DFT results

the aqueous cleavage of the Si-N bond of Si(OH)2-NH in the ring Si(OH)2NH(SiH2NH) (a cluster model of silicon nitride) by HF, 3 further explicit waters, etchant at 1 mol/L, an alternative to the lowest path found, associative path by PBE0-D3(BJ)/SMD//B3LYP-D4 (remark: this method missed its lab check; ωB97M-V's Si-N barriers are far below those from measured etch rates) => Gibbs free energy of activation ΔG‡ at 25 °C for the greatest climb from the reactants or any previously reached minimum 23.5 kJ/mol
the aqueous cleavage of the Si-O bond of Si(OH)3-OSi(OH)3 (a cluster model of SiO2) by F⁻, 2 further explicit waters, etchant at 1 mol/L, associative path by ωB97M-V/C-PCM//B3LYP-D4 (remark: this method missed its lab check) => Gibbs free energy of activation ΔG‡ at 25 °C for the greatest climb from the reactants or any previously reached minimum 56.2 kJ/mol, common logarithm of the transition-state theory (TST) rate per bond per second in 1 molar etchant at 25 °C 3.0
wet-etch reaction in which aqueous HF2⁻ cleaves the Si-O bond of SiF3-OPO(OH)2 (a molecular model of phosphosilicate glass), 3 further explicit waters, etchant at 1 mol/L, associative path by ωB97M-V/SMD//B3LYP-D4 (remark: this method missed its lab check) => Gibbs free energy of activation ΔG‡ at 25 °C for the greatest climb from the reactants or any previously reached minimum 30.7 kJ/mol, common logarithm of the transition-state theory (TST) rate per bond per second in 1 molar etchant at 25 °C 7.4
the aqueous cleavage of the Ge-O bond of Ge(OGeH3)(OH)2-OGeH3 (a cluster model of GeO2) by H2O2 (keeping its O-O bond), 3 further explicit waters, etchant at 1 mol/L, associative path by r2SCAN-D4/SMD//B3LYP-D4 (remark: this method missed its lab check; a lower path may exist) => Gibbs free energy of activation ΔG‡ at 25 °C for the greatest climb from the reactants or any previously reached minimum 52.7 kJ/mol, common logarithm of the transition-state theory (TST) rate per bond per second in 1 molar etchant at 25 °C 3.6
the aqueous cleavage of the Ge-Si bond of GeH-Si at a corner of a ten-atom cage cut from silicon and capped with H, as on a (111) face, with Si elsewhere (a cluster model of SiGe) by F⁻, 3 further explicit waters, etchant at 1 mol/L, an alternative to the lowest path found, direct path with no adduct by ωB97M-V/SMD//B3LYP-D4 (remark: this method missed its lab check; rough, as a constrained structure stands in for a saddle; ωB97M-V's barriers for Ge and SiGe are far above those from measured etch rates) => Gibbs free energy of activation ΔG‡ at 25 °C for the greatest climb from the reactants or any previously reached minimum 169.2 kJ/mol
the aqueous cleavage of the Si-B bond of SiH2(OH)-BH3⁻ (a cluster model of boron-doped silicon) by HF2⁻, 3 further explicit waters, etchant at 1 mol/L, direct path with no adduct by LC-ωPBE-D3(BJ)/SMD//B3LYP-D4 (remark: this method missed its lab check; continuum solvation is poor at so high a charge) => Gibbs free energy of activation ΔG‡ at 25 °C for the greatest climb from the reactants or any previously reached minimum 113.7 kJ/mol, common logarithm of the transition-state theory (TST) rate per bond per second in 1 molar etchant at 25 °C -7.1
the aqueous cleavage of the Si-H bond of Si(GeH3)(OH)2-H (a cluster model of SiGe) by HF, 3 further explicit waters, etchant at 1 mol/L, associative path by LC-ωPBE-D3(BJ)/SMD//B3LYP-D4 (remark: this method missed its lab check) => Gibbs free energy of activation ΔG‡ at 25 °C for the greatest climb from the reactants or any previously reached minimum 72.4 kJ/mol, common logarithm of the transition-state theory (TST) rate per bond per second in 1 molar etchant at 25 °C 0.1
the aqueous cleavage of the Si-Cl bond of SiH2(SiH3)-Cl (a cluster model of silicon after a halogen's etch) by water (helped by HF), 3 further explicit waters, etchant at 1 mol/L, associative path by r2SCAN-D4/SMD//B3LYP-D4 (remark: this method missed its lab check; rough, as its top isn't a saddle) => Gibbs free energy of activation ΔG‡ at 25 °C for the greatest climb from the reactants or any previously reached minimum 35.5 kJ/mol, common logarithm of the transition-state theory (TST) rate per bond per second in 1 molar etchant at 25 °C 6.6
aqueous cleavage of the Ga-O bond of [Ga(OH)3-OSi(OH)3]⁻ (a cluster model of a silicate of Ga) by water, 3 further explicit waters, in pure water, hydrolysis by ωB97M-V/C-PCM//B3LYP-D4 (remark: this method missed its lab check; the metal has fewer neighbors than in many solids, so may react far more easily than its film; the metal may hold too few waters; ωB97M-V's barriers on metals are below measured ones; forms with a further bridge, which can be much lower, were left out) => Gibbs free energy of activation ΔG‡ at 25 °C for the greatest climb from the reactants or any previously reached minimum 77.7 kJ/mol, per-bond log10 TST rate (rate in s⁻¹) in water alone at T = 25 °C -0.8
splitting in aqueous solution, by the F⁻ anion with the NH4⁺ cation, of the Si–N bond in the SiF3-N(SiH3)2 cluster used to model silicon nitride, 3 further explicit waters, etchant at 1 mol/L, its parts already together, associative path by PBE0-D3(BJ)/SMD//B3LYP-D4 (remark: this method missed its lab check; ωB97M-V's Si-N barriers are far below those from measured etch rates) => Gibbs free energy of activation ΔG‡ at 25 °C for the greatest climb from the reactants or any previously reached minimum 38.6 kJ/mol, base-10 logarithm of the per-bond Eyring rate in s⁻¹ at 25 °C and a pre-associated etchant concentration of 1 mol L⁻¹ 6.0
aqueous reaction of [B(OH)3-F]⁻ with H3O⁺ that splits the B-F bond by acid hydrolysis, 3 further explicit waters, etchant at 1 mol/L, dissociative path by ωB97M-V/C-PCM//B3LYP-D4 (remark: this method missed its lab check) => Gibbs free energy of activation ΔG‡ at 25 °C for the greatest climb from the reactants or any previously reached minimum 44.8 kJ/mol, common logarithm of the transition-state theory (TST) rate per bond per second in 1 molar etchant at 25 °C 5.0
H3PO4 attack on an InCl2(H2O)-SbH2 cluster representing InSb with In–Sb bond rupture in aqueous medium, 3 further explicit waters, etchant at 1 mol/L, a path on which the metal first binds the new group by ωB97M-V/C-PCM//B3LYP-D4 (remark: this method missed its lab check; the metal has fewer neighbors than in many solids, so may react far more easily than its film; the metal may hold too few waters; ωB97M-V's barriers on metals are below measured ones) => Gibbs free energy of activation ΔG‡ at 25 °C for the greatest climb from the reactants or any previously reached minimum 116.3 kJ/mol, common logarithm of the transition-state theory (TST) rate per bond per second in 1 molar etchant at 25 °C -7.6
oxidation by aqueous ClO⁻ of the Si–H bond in silicon modeled as a Si(SiH3)3–H cluster, 3 further explicit waters, etchant at 1 mol/L, an alternative to the lowest path found, one-step oxidation by ωB97M-V/SMD//B3LYP-D4 (remark: this method missed its lab check) => Gibbs free energy of activation ΔG‡ at 25 °C for the greatest climb from the reactants or any previously reached minimum 103.7 kJ/mol
aqueous cleavage of the Si-H bond of Si(OSiH3)(SiH3)(OH)-H (a cluster model of silicon with oxygen) by OH⁻, 3 further explicit waters, etchant at 1 mol/L, associative path by r2SCAN-D4/SMD//B3LYP-D4 (remark: this method missed its lab check) => Gibbs free energy of activation ΔG‡ at 25 °C for the greatest climb from the reactants or any previously reached minimum 40.3 kJ/mol, common logarithm of the transition-state theory (TST) rate per bond per second in 1 molar etchant at 25 °C 5.7
Ge–H bond-breaking reaction between the F⁻ anion and GeF3-H with water as solvent, 3 further explicit waters, etchant at 1 mol/L, a second alternative to the lowest path found, associative path by PBE0-D3(BJ)/SMD//B3LYP-D4 (remark: this method missed its lab check; rough, as a constrained structure stands in for a saddle; ωB97M-V's barriers for Ge and SiGe are far above those from measured etch rates) => Gibbs free energy of activation ΔG‡ at 25 °C for the greatest climb from the reactants or any previously reached minimum 90.4 kJ/mol
Si-O bond cleavage in Si(OH)3-OH by H2F3⁻ in aqueous solution, 3 further explicit waters, etchant at 1 mol/L, an alternative to the lowest path found, associative path by PBE0-D3(BJ)/SMD//B3LYP-D4 (remark: this method missed its lab check) => Gibbs free energy of activation ΔG‡ at 25 °C for the greatest climb from the reactants or any previously reached minimum 50.5 kJ/mol